DFT results

With r2SCAN + SOC, we obtain for Bi3Te2S (P-3m1) (remark: The undoped crystal's own electrons and holes change the coefficient by 10 μV/K or more up to 10¹⁹ per cm³ at 300 K, up to 10²⁰ at 600 K and up to 10²⁰ at 900 K, and the second set's often at heavier doping and lower temperature too. Those values hang on the gap, and on giving electrons and holes the same relaxation time. r2SCAN usually makes a gap too narrow. HSE06 gives these bands a gap of 0.05 eV) an intrinsic σ/τ along the a axis at room temperature of 3.0 ×10¹⁸ per Ω m s, an intrinsic σ/τ along the a axis at 600 K of 8.4 ×10¹⁸ per Ω m s and an intrinsic σ/τ along the a axis at 900 K of 13 ×10¹⁸ per Ω m s.
With DFT-r2SCAN, we obtain for NaLiSi2O5·2H2O (C2/c) a gravimetric heat capacity at constant volume (298 K) of 1.08 J g⁻¹ K⁻¹.
With r2SCAN+rVV10, we obtain for Rb₂Pt₃S₄ (Fmmm, no. 69) (temperature: 300 K) a 50% thermal conductivity accumulation frequency at 100 nm grain size of 68 cm^-1 and a 90% thermal conductivity accumulation frequency at 100 nm grain size of 159 cm^-1.
With HSE06 + SOC, we obtain for AlB2-type MgB₂ an undoped electrical conductivity over relaxation time at room temperature of 1100 ×10¹⁸ per Ω m s, an undoped electrical conductivity over relaxation time at 600 K of 1100 ×10¹⁸ per Ω m s and an undoped electrical conductivity over relaxation time at 900 K of 1100 ×10¹⁸ per Ω m s.
With r2SCAN + SOC, we obtain for electrons in SrGeO3 (C2/c) a Seebeck coefficient (1e+18 cm⁻³ doping, 300 K) of -384 μV/K, a Seebeck coefficient (1e+19 cm⁻³ doping, 300 K) of -195 μV/K and a Seebeck coefficient (1e+20 cm⁻³ doping, 300 K) of -60 μV/K.
Calculations on BaLa₂S₄ (I4̄2d, no. 122) with r2SCAN and r2SCAN+rVV10 yield a largest ωLO among the polar modes of 304 cm^-1.
With DFT-r2SCAN, we obtain for SrGa₄O₇ (Pmn2₁, no. 31) (remark: without LO-TO splitting) a highest-frequency Γ mode without LO–TO splitting of 786 cm^-1.
With DFT-r2SCAN, we obtain for LiSi₂N₃ (Cmc2₁, no. 36) (temperature: 600 K) a κL along a in a single 100 nm grain of 14 W/mK, a κL along b in a single 100 nm grain of 17 W/mK and a κL along c in a single 100 nm grain of 18 W/mK.